With PBE0, we obtain for Cs3Sr2PbCl9 in P-3m1 (remark: doubtful: it includes the strain energy of another functional's geometry) a ΔE_mix vs. Pm-3m CsPbCl3 and Pm-3m CsSrCl3 of 4.118 meV/atom.